| Formula | Space group | Functional | Result |
|---|---|---|---|
| Pt₂YSi₂ | P4/nmm, No. 129 | r²SCAN | average QTAIM atomic volume of Y 14.8 Å³; average QTAIM atomic volume of Pt 23.9 Å³; average QTAIM atomic volume of Si 11.6 Å³ |
| PuIn₂NaBr₆ | R3, No. 146 | r2SCAN+U | onset of opposite-spin states below the top of the valence band 0.21 eV; fully spin-polarised energy range at the bottom of the conduction band 1.68 eV |
| ordered CuGaSe₀.₅S₁.₅ | C2, No. 5 | r2SCAN shifted to the HSE06 gap | calculated blueshift of the absorption onset from the bandgap 0.12 eV; photon energy at which the direct absorption coefficient reaches 10 μm⁻¹ 3.08 eV; absorption coefficient at 589 nm from direct transitions 1.7 per μm; ideal solar cell efficiency for a 0.5 μm thick absorber with direct absorption only 21.0 % |
| IrEuSiN | P4/nmm, No. 129 | r²SCAN | maximum local spin magnetic moment μ_spin within a sphere 6.47 μB |